{"compound": "(3 0 -2) ZnHf6N3 surface", "space_group": "#11", "method": "DFT-r2SCAN", "WF [eV]": 3.63}
{"compound": "(11-21) NdPt3Ga2 surface", "space_group": "#191", "method": "DFT-r2SCAN", "WF [eV]": 4.30}
{"compound": "(1 1 0) L12 Mg3In surface", "method": "DFT-r2SCAN", "WF [eV]": 3.76}
{"compound": "(1 0 -1) Sc6GeTe5 surface", "space_group": "#12", "method": "r²SCAN+rVV10", "WF [eV]": 3.49}
{"compound": "Hf2Zr8MnSb5", "space_group": "I422", "system": "(100) surface", "method": "DFT-r2SCAN", "WF [eV]": 3.84}
{"compound": "Y3ReC3", "space_group": "Cmcm", "system": "(111) surface", "method": "DFT-r2SCAN", "WF [eV]": 3.09}
{"compound": "(11-22) Co2SbSe surface", "space_group": "#187", "method": "r²SCAN+rVV10", "WF [eV]": 4.70}
{"compound": "(1 0 0) HfZr4N surface", "space_group": "#15", "method": "DFT-r2SCAN", "WF [eV]": 3.66}
{"compound": "(1 0 0) Mg16S15Cl surface", "space_group": "#217", "method": "DFT-r2SCAN", "WF [eV]": 3.94}
{"compound": "ScPd", "space_group": "Pm-3m", "system": "(110) surface", "method": "DFT-PBEsol", "WF [eV]": 3.65}
{"compound": "L12 ScGa3", "space_group": "Pm-3m", "system": "(221) surface", "method": "DFT-r2SCAN", "WF [eV]": 4.03}
{"compound": "(1 0 0) La3SiBr3 surface", "space_group": "#214", "method": "DFT-r2SCAN", "WF [eV]": 2.59}